[DD-r2SCANH] ordered Ga0.5Al0.5As0.25Sb0.75 (#6): theoretical largest energy gap near the Fermi level = 1.022 eV, theoretical energy gap between occupied and unoccupied states = 1.022 eV